Within PBEsol, a substitutional antimony impurity at the tin site in Cu2HgSnTe4 (copper mercury tin telluride) (I-42m, #121) (1 out of 4) (remark: doubtful: the k-mesh, or the interpolation on it, may be too coarse) is found to have a lattice constant a of 6.262 Å and a lattice constant c of 12.12 Å.
A substitutional indium impurity at the zinc site in intermetallic HfTiZn2 (Fm-3m, #225) (1 out of 16) was studied in HSE06, where its density of states within about 0.4 eV of the Fermi level equals 0.373 states/eV per atom.
C3 Hf3 N1 Zr1 (Cm, #8) was studied in HSE06, where its density of states within about 0.4 eV of the Fermi level equals 0.128 states/eV per atom.
Within WC, intermetallic SrIn5 (100) (Cmmm, #65) (7.0 Å slab) (remark: doubtful: it includes the strain energy of another functional's geometry) is found to have a surface energy of 0.62 J/m2.
intermetallic Ti4Co16CuNi3 (P-43m, #215) was studied in EAM (force field), where its shear modulus (Hill average) equals 62.73 GPa, its Young's modulus (Hill average) equals 165.9 GPa, its highest zone-centre vibration of the computed cell equals 447.8 cm⁻¹, its energy of mixing from TiCo4Cu and TiCo4Ni in the F-43m structure equals -0.033 meV/atom, its Poisson's ratio (Hill average) equals 0.323 and its longitudinal speed of sound in a polycrystal equals 5.611 km/s.
Within r²SCAN+SOC, intermetallic PdAuBi4 (010) (P21/c, #14) (3.4 Å slab) is found to have a density of states within about 0.2 eV of the Fermi level of 0.594 states/eV per atom.
H1 Na1 Sb2 Sr3 (100) (Immm, #71) (9.4 Å slab) was studied in r²SCAN, where its electron affinity equals 2.10 eV.
Within BEEF-vdW, a substitutional iron impurity at the chromium site in intermetallic CrPd9Ag2 (P4/mmm, #123) (1 out of 4) (remark: not the ground state; doubtful: it includes the strain energy of another functional's geometry) is found to have a substitution energy of -0.07 eV.
intermetallic BaMg (110) (P4/mmm, #123) (12.2 Å slab) was studied in r²SCAN, where its work function equals 2.46 eV.
Hf substituting for Ta (site 1 of 3) in Ta3Nb2C2N3 (P3m1) (1 in 12) was studied in r²SCAN, where its lattice constant a equals 2.993 Å, its lattice constant c equals 14.34 Å, its mean distance from the doped site to its 6 nearest neighbours equals 2.284 Å and its change in volume per atom equals 0.562 %.
A substitutional indium impurity at the titanium site in beta-Ba2TiO4 (1 out of 4) was studied in LDA+U, where its net spin moment of the cell equals 1 μB and its largest spin moment on one atom equals 0.537 μB.
Within HSE06, a (11-20) slab of CrAlF6 (chromium aluminum fluoride) (R-3, #148) (9.9 Å slab) is found to have a largest spin moment on one atom of 2.573 μB.
Ca substituting for Sr in SrRh2B2N (I4/mmm) (1 in 5) was studied in v2-sregTM, where its density of states within about 0.4 eV of the Fermi level equals 0.282 states/eV per atom.
Mo2Pt4Ni3 (C2/m) was studied in r²SCAN, where its density equals 15.51 g/cm³, its mean distance to the nearest neighbour equals 2.599 Å, its lattice constant a equals 8.611 Å, its lattice constant b equals 3.788 Å, its lattice constant c equals 7.987 Å and its β of the conventional cell equals 109.3 °.
Within r²SCAN, a neutral Hf interstitial in HfZr3O8 (C222) (36-atom cell, from the pure elements) (remark: doubtful: a label or description may not fit the structure that was computed) is found to have a formation energy of 3.92 eV.
A neutral selenium-on-tungsten antisite (next to 4 S and 2 Se) in S3 Se1 W2 (Imm2, #44) (simulation box of 24 atoms) was studied in GAM, where its calculated widest gap near the Fermi level equals 0.422 eV and its calculated gap between filled and empty levels equals 0.023 eV.
Within LDA, a neutral vacant niobium site in Br3 Nb1 Te1 (P2/c, #13) (vs. pure elements, 40 atoms/cell) (remark: doubtful: it includes the strain energy of another functional's geometry) is found to have a formation energy of 3.96 eV.
Within r²SCAN, a neutral vacant oxygen site (site 1 of 2) in MgV2HfO6 (magnesium vanadium hafnium oxide) (R3, #146) (vs. pure elements, 40 atoms/cell) is found to have a formation energy of 6.41 eV.
Sr2ZrPbO6 (strontium zirconium lead oxide) (R3, #146) was studied in r²SCAN (remark: doubtful), where its electron effective mass equals 0.47 m_e.
Within r²SCAN, PbAl2O4 (lead aluminum oxide) (Ama2, #40) is found to have a formation energy of -2.77 eV/atom.
Within AM05, the neutral indium self-interstitial in intermetallic Mg2In9Ga (P4/mmm, #123) (vs. pure elements, 24 atoms/cell) (remark: doubtful: it includes the strain energy of another functional's geometry) is found to have a formation energy of 0.34 eV.
A substitutional gallium impurity at the boron site in B1 O3 Tl3 (P63/m, #176) (1 out of 4) was studied in PBEsol, where its calculated widest gap near the Fermi level equals 0.806 eV and its calculated gap between filled and empty levels equals 0.806 eV.
Cu2ZrS3 (copper zirconium sulfide) (C2/m, #12) was studied in PET-OMAD-S (machine-learned potential), where its bulk modulus equals 55 GPa.
Within SOGGA, a (11-20) slab of BaCaZn2Ge2 (barium calcium zinc germanide) (P-3m1, #164) (8.7 Å slab) (remark: doubtful: it includes the strain energy of another functional's geometry) is found to have a surface energy of 0.89 J/m2.